Simulation summary

GaVC2 (space group P3m1), +4.5% uniaxial strain along [0001] / SevenNet-l3i5 (machine-learned potential) / atomic volume 12.0 Å^3/atom
WTi2V2C5 (space group R3m), +2.4% biaxial strain in the (0001) plane / PET-MAD-S 1.6 (machine-learned potential) / atomic volume 10.0 Å^3/atom
HfSn₃S₈ (space group Pmmm) / SevenNet-l3i5 (machine-learned potential) / atomic volume 24.3 Å^3/atom
Ge₂SnSe₂Te (space group Imm2) / DFT (PBEsol) / atomic volume 24.9 Å^3/atom